We ran DFT-HSE06 on cubic double perovskite InKCs2Cl6 and found that its calculated lowest direct bandgap is 5.18 eV.
When tetragonal HgCs2F4 in I4/mmm is calculated with DFT-HSE06, the calculated lowest direct bandgap is 5.25 eV, the density ρ is 5.62 g/cm^3 and the signed distance to the hull of all other phases (positive above) is -10 meV per atom.
We ran r²SCAN+U on tetragonal FeNiNa2O4 in I-4 and found that its calculated lowest direct bandgap is 1.95 eV.
We ran r²SCAN+rVV10 on orthorhombic SnTe in Cmc21 and found that its calculated lowest direct bandgap is 0.89 eV. Experimentally, SnTe (Fm-3m) has a band gap of 0.3 eV (0 K).
We ran DFT-r2SCAN on tetragonal LaCa2F7 in I4/mmm and found that its calculated lowest direct bandgap is 5.96 eV.
We ran r²SCAN+U on orthorhombic FeRbF3 in Cmmm and found that its calculated lowest direct bandgap is 3.36 eV.
We ran HSEsol on cubic Cd3HgTe4 in P-43m and found that its calculated lowest direct bandgap is 1.07 eV, its calculated Eg (with SOC) is 0.76 eV, its density ρ is 6.41 g/cm^3 and its signed distance to the hull of all other phases (positive above) is 3 meV per atom. Measurements on Cd0.75Hg0.25Te (alloy, F-43m) find an optical gap of 1.15 eV (film, electrodeposited as x = 0.72, annealed at 300 C with Hg loss, optical absorption).
We ran DFT-r2SCAN on monoclinic CoV2O5H in Cc and found that its calculated lowest direct bandgap is 0.21 eV.
When Cs2BiO2I in C2/m is calculated with r²SCANh, the calculated lowest direct bandgap is 2.51 eV, the density ρ is 5.11 g/cm^3 and the signed distance to the hull of all other phases (positive above) is 107 meV per atom.
When Li2PdI6 in P-31m is calculated with DFT-HSE06, the calculated lowest direct bandgap is 0.72 eV.
We ran DFT-HSE06 on monoclinic Zn2P2S6 in C2/m and found that its calculated lowest direct bandgap is 3.66 eV, its density ρ is 2.85 g/cm^3 and its signed distance to the hull of all other phases (positive above) is 15 meV per atom. Measurements on Zn2P2S6 (C2/m) find a density of 3.207 g/cm³ (monoclinic, calculated from X-ray cell).
When hexagonal PbI2 in P63/mmc is calculated with DFT-HSE06, the calculated lowest direct bandgap is 3.02 eV. Experimentally, PbI2 (P-3m1) has a band gap of 2.32 eV (298 K, direct).